Calculated properties

When an In atom (neighbours O at 2.04, 2.08, 2.14, 2.15 and 2.31 Å; nearest metal Ga at 2.97 Å; 2.53 Å from the defect) at an O vacancy holding two H (charge +1; as two H on metals; the missing O was bonded to 2 In, 1 Ga and 1 Zn; nearest metals Ga at 2.1 Å, In at 2.2 Å, Zn at 2.3 Å, In at 2.5 Å and Zn at 3.2 Å) in InGaZnO4 (amorphous) is calculated with LAK on r2SCAN geometries (remark: a learned potential made the glass; the structure isn't a minimum in HSE06; this form is never the stable one in HSE06), the local s spin magnetization inside the PAW sphere is -0.002 electrons, the p-projected spin density integrated over the atomic PAW sphere is -0.002 electrons and the on-site d spin population (PAW sphere) is 0.000 electrons.